a ferroelectric Pca2_1 Hf0.5Zr0.5O2(001) film sandwiched between Ti-terminated TiN(111) electrodes under short-circuit conditions (8 cation planes thick, ordered alloy, rock-salt TiN strained to fit the film, abrupt single-domain model, polarization counted from cubic fluorite, polarized from bottom to top, with one added O atom in the bottom electrode, one per 79 Å², neutral cell) was studied in r²SCAN+rVV10 (remark: not checked against measurements; an electrode reconstructed; the defect may be spread over several sites; the film became distorted at an interface), where its oxygen insertion energy referenced to O2 at 0 K, uncorrected equals -4.96 eV, its excess Bader electron count due to the defect, summed over the bottom electrode's own atoms equals -0.90, its number of electrons donated by the defect to the top electrode's own atoms (Bader analysis) equals 0.07, its Bader charge of the added O equals -1.45 e and its depth of the added O past the electrode's first metal plane equals 1.11 Å.